Calculated properties

formula & symmetry & system & functional & remark & defect formation enthalpy ΔH$_f$ [eV] \\
\hline
CdO & F-43m & neutral H interstitial, 32-atom cell, O-rich & DFT-PBE & doubtful & -0.45 \\